Calculated properties

Compound; Symmetry; Functional; DOS effective mass md* of the conduction band [mₑ]; NC (300 K) [cm^-3]; Energy separation between the two lowest conduction bands [eV]; Hole effective mass mh* [mₑ]; Hole density-of-states effective mass [mₑ]; Effective DOS Nv (T = 300 K) [cm^-3]
ScAs3S6; #11; r2SCAN+rVV10; 1.0; 2.6e+19; 0.05; 1.3; 1.9; 6.6e+19